Calculated properties

rSCAN run on ordered SnPtS3.5Se0.5 (space group Cm) finished: calculated band gap = 0.9 eV
SevenNet-0 (machine-learned potential) run on HfCrTiN3 (space group Imm2) finished: frequency of the lowest Γ-point optical mode (negative values denote imaginary frequencies) = 118.0 cm^-1
LDA run on AlB5N6 (space group Cm), ε_biax = +1.6% in the (001) plane finished: length of lattice vector a = 14.03 Å, cell length b = 2.657 Å, c = 4.280 Å, density = 3.437 g/cc, average nearest-neighbour interatomic distance = 1.574 Å, min. B–1NN distance = 1.501 Å
HSE06@PBE run on Cd3In2GeO8 (space group Cm), using the Cd3In2SiO8 cell parameters finished: calculated band gap = 1.5 eV